crystal; case; theory; remark; result
TiN(111) capped by a complete O layer occupying the sites the next N layer would take, one O in three bearing H; band of the umbrella of CH3 bonded to Si (3 modes per cell) at the reacting site after the step O-H* + SiMe3(NMe2) → O-SiMe3* + HNMe2, supercell cross-section 0.9 nm²; PBEsol; "such values missed their lab check in r2SCAN+rVV10; an idealized termination; the product may have lower forms"; harmonic vibrational frequency (intensity-weighted average) 1206 cm-1
the reaction Al(C2H5)3Cl* → Al(C2H5)3* + Cl* on Al/Cu-terminated θ-CuAl2(101); -; harmonic transition-state theory on r2SCAN+rVV10//rev-vdW-DF2; "the same calculation in rev-vdW-DF2 missed its lab check on barriers; only an estimate, as no saddle converged"; "log10 of the forward rate constant in s⁻¹ at 200 °C 9.5; log10 of the forward rate constant in s⁻¹ at 300 °C 10.0; log10 of the forward rate constant in s⁻¹ at 400 °C 10.4; log10 of the reverse rate constant in s⁻¹ at 300 °C, per site at unit coverages 5.3"
a single Re adatom on Ir(100); -; transition-state theory on PBEsol with r2SCAN+rVV10's prefactor; "the same calculation in r2SCAN+rVV10 missed its lab check on barriers; the prefactor is assumed, and may be tenfold off"; "rate constant kex(25 °C) per path for exchange with a surface atom 0.0095 s⁻¹; rate constant kex(100 °C) per path for exchange with a surface atom 7.7 s⁻¹; rate constant kex(250 °C) per path for exchange with a surface atom 16000 s⁻¹; rate constant kex(400 °C) per path for exchange with a surface atom 1.1e+06 s⁻¹"
α-cristobalite SiO2(101) surface with 4.9 single silanol groups/nm²; "reaction Zn-O-H* + SiH(NMe2)3 → Zn-O-SiH(NMe2)2* + HNMe2 (next cycle's ligand exchange; following O-H* + ZnMe2 → O-ZnMe* + CH4 and then O-ZnMe* + H2O → O-Zn(OH)* + CH4; the grafted Zn is bonded to one O and one OH of the surface), slab area 1.63 nm² per cell"; HSE06-D3(BJ)//r2SCAN+rVV10; "not checked against measurements; the by-product is still bonded; the reference surface relaxed to a lower form"; "reaction energy ΔE from non-interacting reactants to adsorbed products, desorption not included -0.66 eV; ΔE for desorption of the volatile product -0.05 eV"